Relaxed structures from a DFT study of B on Ga's site next to a vacancy of As in GaAs (F-43m)

They can include metastable forms, forms that only their symmetry keeps from distorting, and reference structures, such as a clean host or a free molecule. Many lattices were held, and may come from another functional. Learned potentials proposed many of the starting structures, and made any amorphous part.

A supercell with the defect (31 As, 1 B and 31 Ga atoms, charge +1), relaxed in r2SCAN:
63
Lattice="0 0 -11.3358 11.3362 0 0 0 -11.3362 0" pbc="T T T"
Ga 11.221 -5.65 -11.316
Ga 5.713 -0.071 -11.316
Ga 10.988 -0.029 -10.964
As 7.197 -4.126 -10.125
As 7.132 -9.964 -9.938
As 1.377 -9.902 -9.897
As 4.28 -7.094 -9.921
As 9.909 -7.144 -9.929
As 1.432 -4.288 -9.949
As 4.223 -1.416 -9.933
Ga 8.875 -0.03 -8.851
Ga 8.522 -5.65 -8.617
Ga 5.746 -2.764 -8.586
Ga 2.849 -11.292 -8.529
Ga 5.709 -8.531 -8.515
Ga 2.896 -5.671 -8.483
Ga 0.054 -8.45 -8.447
Ga 0.296 -3.092 -8.206
As 7.261 -1.348 -7.277
As 4.278 -9.922 -7.085
As 9.94 -9.902 -7.125
As 7.104 -7.055 -7.134
As 9.889 -4.287 -7.071
As 4.316 -4.201 -7.124
As 1.462 -7.041 -7.04
As 1.464 -1.355 -7.038
Ga 11.31 -11.292 -5.653
Ga 2.85 -8.516 -5.652
Ga 8.498 -8.508 -5.686
Ga 5.66 -5.678 -5.702
Ga 8.476 -2.791 -5.72
Ga 5.747 -0.017 -5.741
Ga 0.018 -5.671 -5.606
Ga 2.877 -2.839 -5.625
As 4.25 -7.083 -4.252
As 7.076 -4.239 -4.303
As 9.905 -1.416 -4.279
As 7.105 -9.966 -4.238
As 1.417 -9.922 -4.224
As 9.917 -7.094 -4.222
As 1.378 -4.201 -4.186
As 4.274 -1.385 -4.228
Ga 5.641 -8.545 -2.86
Ga 8.445 -5.659 -2.86
Ga 11.323 -8.53 -2.794
Ga 2.8 -5.678 -2.843
Ga 5.654 -2.875 -2.848
Ga 11.252 -2.764 -2.756
Ga 8.522 -0.071 -2.79
Ga 2.76 -0.017 -2.754
As 7.044 -7.087 -1.457
As 4.263 -9.966 -1.396
As 9.9 -9.963 -1.37
As 1.368 -7.055 -1.398
As 4.199 -4.239 -1.426
As 9.712 -4.126 -1.305
As 7.197 -1.63 -1.305
As 1.225 -1.348 -1.242
B 8.148 -3.188 -0.354
Ga 8.449 -8.507 -0.052
Ga 5.641 -5.659 -0.056
Ga 2.816 -8.508 -0.004
Ga 2.782 -2.791 -0.026

A supercell with the defect (31 As, 1 B and 31 Ga atoms, charge +1), relaxed in HSE06:
63
Lattice="0 0 -11.3358 11.3362 0 0 0 -11.3362 0" pbc="T T T"
Ga 11.22 -5.652 -11.317
Ga 5.712 -0.071 -11.317
Ga 10.982 -0.028 -10.954
As 7.197 -4.126 -10.127
As 1.431 -4.289 -9.951
As 7.134 -9.966 -9.939
As 1.377 -9.902 -9.898
As 4.283 -7.095 -9.917
As 9.909 -7.146 -9.929
As 4.222 -1.417 -9.934
Ga 8.886 -0.029 -8.86
Ga 8.522 -5.652 -8.619
Ga 5.747 -2.763 -8.587
Ga 2.849 -11.293 -8.53
Ga 5.712 -8.535 -8.513
Ga 2.895 -5.67 -8.485
Ga 0.054 -8.452 -8.446
Ga 0.299 -3.095 -8.202
As 7.267 -1.345 -7.284
As 4.278 -9.923 -7.085
As 9.94 -9.903 -7.125
As 7.105 -7.055 -7.135
As 9.886 -4.288 -7.071
As 4.316 -4.199 -7.126
As 1.461 -7.04 -7.041
As 1.466 -1.356 -7.036
Ga 11.309 -11.294 -5.653
Ga 2.849 -8.516 -5.653
Ga 8.5 -8.507 -5.683
Ga 5.66 -5.676 -5.704
Ga 8.473 -2.79 -5.72
Ga 5.752 -0.018 -5.743
Ga 0.016 -5.67 -5.608
Ga 2.881 -2.836 -5.622
As 4.247 -7.079 -4.255
As 7.075 -4.239 -4.304
As 9.904 -1.417 -4.279
As 7.106 -9.964 -4.238
As 1.417 -9.923 -4.224
As 9.921 -7.095 -4.22
As 1.376 -4.198 -4.187
As 4.277 -1.382 -4.225
Ga 5.64 -8.543 -2.863
Ga 8.445 -5.661 -2.862
Ga 11.325 -8.534 -2.79
Ga 2.797 -5.676 -2.843
Ga 5.655 -2.877 -2.846
Ga 11.252 -2.763 -2.754
Ga 8.522 -0.071 -2.789
Ga 2.757 -0.018 -2.749
As 7.043 -7.087 -1.459
As 4.263 -9.964 -1.397
As 9.899 -9.965 -1.368
As 1.368 -7.055 -1.397
As 4.198 -4.24 -1.426
As 9.711 -4.126 -1.305
As 7.198 -1.632 -1.305
As 1.219 -1.345 -1.235
B 8.144 -3.194 -0.359
Ga 8.448 -8.507 -0.052
Ga 5.64 -5.661 -0.056
Ga 2.819 -8.506 -0.002
Ga 2.781 -2.791 -0.027

A supercell with the defect (31 As, 1 B and 31 Ga atoms, charge +1), relaxed in PBEsol:
63
Lattice="0 0 -11.3358 11.3362 0 0 0 -11.3362 0" pbc="T T T"
Ga 11.216 -5.65 -11.319
Ga 5.715 -0.077 -11.318
Ga 10.981 -0.034 -10.956
As 7.197 -4.122 -10.127
As 1.434 -4.294 -9.953
As 7.132 -9.97 -9.935
As 1.374 -9.9 -9.903
As 4.282 -7.096 -9.915
As 9.908 -7.15 -9.93
As 4.218 -1.419 -9.936
Ga 8.882 -0.034 -8.857
Ga 8.519 -5.65 -8.621
Ga 5.749 -2.762 -8.589
Ga 2.847 -11.291 -8.533
Ga 5.71 -8.534 -8.51
Ga 2.898 -5.668 -8.481
Ga 0.055 -8.448 -8.446
Ga 0.302 -3.101 -8.199
As 7.268 -1.34 -7.287
As 4.277 -9.925 -7.085
As 9.935 -9.9 -7.128
As 7.105 -7.054 -7.134
As 9.884 -4.294 -7.067
As 4.319 -4.194 -7.124
As 1.463 -7.039 -7.039
As 1.466 -1.35 -7.036
Ga 11.305 -11.291 -5.655
Ga 2.849 -8.516 -5.653
Ga 8.497 -8.504 -5.682
Ga 5.658 -5.677 -5.703
Ga 8.47 -2.792 -5.723
Ga 5.752 -0.017 -5.744
Ga 0.021 -5.668 -5.604
Ga 2.878 -2.835 -5.625
As 4.249 -7.082 -4.253
As 7.076 -4.241 -4.301
As 9.902 -1.418 -4.283
As 7.108 -9.967 -4.237
As 1.417 -9.925 -4.225
As 9.923 -7.096 -4.22
As 1.378 -4.194 -4.184
As 4.275 -1.381 -4.227
Ga 5.64 -8.545 -2.862
Ga 8.45 -5.659 -2.858
Ga 11.328 -8.534 -2.792
Ga 2.799 -5.677 -2.844
Ga 5.656 -2.875 -2.846
Ga 11.249 -2.762 -2.753
Ga 8.52 -0.077 -2.787
Ga 2.758 -0.017 -2.75
As 7.044 -7.088 -1.457
As 4.265 -9.967 -1.394
As 9.903 -9.97 -1.37
As 1.367 -7.054 -1.397
As 4.2 -4.241 -1.426
As 9.711 -4.122 -1.305
As 7.199 -1.637 -1.303
As 1.215 -1.34 -1.234
B 8.152 -3.188 -0.35
Ga 8.449 -8.513 -0.053
Ga 5.643 -5.659 -0.052
Ga 2.82 -8.504 -0.005
Ga 2.779 -2.792 -0.032

A supercell with the defect (31 As, 1 B and 31 Ga atoms, charge +1), relaxed in RPBE:
63
Lattice="0 0 -11.3358 11.3362 0 0 0 -11.3362 0" pbc="T T T"
Ga 11.209 -5.652 -11.319
Ga 5.72 -0.077 -11.311
Ga 10.954 -0.089 -10.917
As 7.209 -4.112 -10.121
As 1.421 -4.282 -9.963
As 7.151 -9.991 -9.919
As 1.361 -9.912 -9.916
As 9.908 -7.16 -9.93
As 4.284 -7.099 -9.912
As 4.216 -1.422 -9.935
Ga 8.921 -0.089 -8.884
Ga 8.519 -5.652 -8.628
Ga 5.75 -2.76 -8.586
Ga 2.845 -11.284 -8.54
Ga 5.72 -8.541 -8.508
Ga 2.89 -5.658 -8.489
Ga 0.059 -8.455 -8.443
Ga 0.264 -3.058 -8.238
As 7.278 -1.336 -7.296
As 4.278 -9.926 -7.084
As 9.922 -9.912 -7.141
As 7.107 -7.049 -7.134
As 9.875 -4.282 -7.081
As 4.315 -4.189 -7.126
As 1.462 -7.034 -7.04
As 1.457 -1.339 -7.045
Ga 11.298 -11.284 -5.657
Ga 2.848 -8.516 -5.654
Ga 8.495 -8.506 -5.685
Ga 5.654 -5.675 -5.704
Ga 8.462 -2.791 -5.723
Ga 5.759 -0.018 -5.747
Ga 0.012 -5.658 -5.612
Ga 2.871 -2.83 -5.631
As 4.25 -7.082 -4.252
As 7.076 -4.241 -4.299
As 9.903 -1.422 -4.286
As 7.113 -9.969 -4.232
As 1.418 -9.926 -4.224
As 9.926 -7.1 -4.218
As 1.376 -4.189 -4.186
As 4.275 -1.377 -4.227
Ga 5.641 -8.546 -2.861
Ga 8.458 -5.656 -2.854
Ga 11.33 -8.541 -2.782
Ga 2.798 -5.675 -2.848
Ga 5.66 -2.868 -2.842
Ga 11.252 -2.76 -2.752
Ga 8.527 -0.077 -2.782
Ga 2.755 -0.018 -2.743
As 7.048 -7.089 -1.454
As 4.269 -9.969 -1.389
As 9.919 -9.991 -1.351
As 1.368 -7.049 -1.395
As 4.203 -4.241 -1.426
As 9.717 -4.112 -1.294
As 7.21 -1.631 -1.292
As 1.206 -1.336 -1.224
B 8.165 -3.174 -0.337
Ga 8.448 -8.526 -0.054
Ga 2.817 -8.506 -0.007
Ga 5.649 -5.656 -0.044
Ga 2.779 -2.791 -0.04
